First-principles data

Formula	Case	Functional	Remark	Result
Si(001)-(2×1) with all other surface sites capped by H	reaction Si3H8(g) → Si2H5* + SiH3* (dissociative adsorption) at the two atoms of one dimer (bare Ge and bare Ge), lateral cell area of 2.36 nm²	transition-state theory on r²SCAN+rVV10	this method missed its lab check on barriers	log10 of the rate constant in s⁻¹ from the adsorbed state at 800 °C 9.4; log10 of the rate constant in s⁻¹ from the adsorbed state at 1000 °C 9.7
bare ZrO2(-111) in the monoclinic phase	reaction HfCl3* → HfCl2* + Cl* (further dissociation; following HfCl4 → HfCl3* + Cl*; the grafted Hf is bonded to two O of the surface), lateral cell area of 1.33 nm²	transition-state theory on r²SCAN+rVV10	not checked against measurements	log10[k(100 °C)/s⁻¹] 2.6; log10[k(200 °C)/s⁻¹] 4.7; log10[k(300 °C)/s⁻¹] 6.1; log10[k(400 °C)/s⁻¹] 7.1
slab of Si(110) whose top-layer atoms are each capped with one H	etch step (*Si)(*SiH)SiF2 + HF(g) + NH3(g) → (*Si)SiF3 + *SiH2 + NH3(g) (HF breaking the Si-Si chain bond, with NH3 as the proton's relay; once the site has reacted with 1 HF), 1.25 nm² slab model	transition-state theory on r²SCAN+rVV10	this method missed its lab check on barriers	log10 of the rate constant of crossing the barrier in s⁻¹ (from an intermediate, 25 °C) 1.5; log10 of the rate constant of crossing the barrier in s⁻¹ (from an intermediate, 250 °C) 6.6; log10 of the rate constant of crossing the barrier in s⁻¹ (from an intermediate, 600 °C) 9.4
silanol-terminated SiO2(101) in the α-cristobalite structure, αOH = 4.9 OH/nm² (single silanols only)	reaction O-H* + CoCp2 → O-Co(C5H5)* + CpH (first ligand exchange), lateral cell area of 1.63 nm²	transition-state theory on HSE06-D3(BJ)//r²SCAN+rVV10	r2SCAN+rVV10 missed its lab check on barriers; a higher saddle may lie on the way; a spin crossing wasn't calculated; the products lie above the transition state	log10 of the rate constant in s⁻¹ from the adsorbed state at 100 °C -1.8; log10 of the rate constant in s⁻¹ from the adsorbed state at 200 °C 1.1; log10 of the rate constant in s⁻¹ from the adsorbed state at 300 °C 3.1; log10 of the rate constant in s⁻¹ from the adsorbed state at 400 °C 4.4
beta-Si3N4 (0001) surface, 6.0 NH2/nm² + 6.0 NH/nm²	reaction N-H* + W(NtBu)2(NMe2)2 → N-W(NtBu)2(NMe2)* + HNMe2 (first ligand exchange), lateral cell area of 1.50 nm²	transition-state theory on HSE06-D3(BJ)//r²SCAN+rVV10	r2SCAN+rVV10 missed its lab check on barriers	log10 of the rate constant in s⁻¹ from the adsorbed state at 100 °C 1.3; log10 of the rate constant in s⁻¹ from the adsorbed state at 200 °C 3.7; log10 of the rate constant in s⁻¹ from the adsorbed state at 300 °C 5.2; log10 of the rate constant in s⁻¹ from the adsorbed state at 400 °C 6.3
hydroxylated α-Al2O3(0001), with 15.3 bridging OH per nm²	reaction O-H* + TiCl4 → O-TiCl3* + HCl (first ligand exchange), 1.37 nm² cell	transition-state theory on rev-vdW-DF2//r²SCAN+rVV10	r2SCAN+rVV10 missed its lab check on barriers; the products lie above the transition state	log10(k/s⁻¹) from an intermediate at 100 °C 6.4; log10(k/s⁻¹) from an intermediate at 200 °C 7.9; log10(k/s⁻¹) from an intermediate at 300 °C 8.8; log10(k/s⁻¹) from an intermediate at 400 °C 9.5
W(110) bearing 3.5 terrace Cl per nm²	etch step *WO2Cl + *Cl → WO2Cl2(g) (the W is an adatom, and takes Cl from the terrace), A = 1.13 nm² per surface cell	transition-state theory on rev-vdW-DF2//r²SCAN+rVV10	not checked against measurements; the products lie above the transition state	lg(k/s⁻¹) for passage over the barrier at 25 °C 5.3; lg(k/s⁻¹) for passage over the barrier at 250 °C 8.4; lg(k/s⁻¹) for passage over the barrier at 600 °C 10.1
NH2/H-terminated AlN(10-10), with one NH2 per surface Al and one H per surface N	reaction N-H* + ZnEt2 → N-ZnEt* + C2H6 (first ligand exchange), lateral cell area of 0.93 nm²	transition-state theory on ωB97M-V//r²SCAN+rVV10	r2SCAN+rVV10 missed its lab check on barriers	log10 of the rate constant in s⁻¹ from the adsorbed state at 100 °C 3.6; log10 of the rate constant in s⁻¹ from the adsorbed state at 200 °C 5.4; log10 of the rate constant in s⁻¹ from the adsorbed state at 300 °C 6.6; log10 of the rate constant in s⁻¹ from the adsorbed state at 400 °C 7.4